compound  space group  method  E_f [eV per atom]
rhombohedral sodium molybdenum chloride NaMoCl6  R-3  r²SCAN  -1.3